{"formula": "Mg6ZnSe7", "sg": "No. 166", "xc": "DFT-PBE", "computed lowest direct band-gap energy E_dir [eV]": 1.421}
{"formula": "CoPdNiSi6", "sg": "Imm2", "xc": "optB88-vdW", "formation energy from the elements [eV atom⁻¹]": -0.2}
{"formula": "Li2CdSiTe4", "sg": "I-4", "case": "+4.5% shear strain between [100] and [001]", "xc": "DFT-PBEsol", "computed lowest direct band-gap energy E_dir [eV]": 1.651}
{"formula": "ZnCO3", "sg": "No. 167", "case": "at the lattice parameters of CdCO3", "xc": "DFT-PBEsol", "remark": "doubtful", "hole effective mass (harmonic mean over directions) [m₀]": 2.293}
{"formula": "Pb2SnS3", "sg": "No. 164", "xc": "DFT-PBEsol", "B_0 [GPa]": 61}
{"formula": "In4TeSe2S", "sg": "No. 156", "xc": "PBE+D3(BJ)", "average volume per atom [A^3/atom]": 30}
{"formula": "delta-WN", "sg": "No. 187", "case": "under biaxial strain of -0.75% in the (0001) plane", "xc": "DFT-PBEsol", "near-Fermi-level density of states (DOS, window half-width ≈ 0.2 eV) [states/eV per atom]": 0.496, "average Fermi velocity [10⁵ m/s]": 7.298, "strain energy E_s [meV/atom]": 2.270, "mean in-plane normal stress in the tension-positive convention [GPa]": -4.925}
{"formula": "SnSiO4", "sg": "I41md", "case": "-2.4% biaxial strain in the (001) plane", "xc": "DFT (r2SCAN)", "out-of-plane strain ε_⊥ for the (001) orientation [%]": 1.418}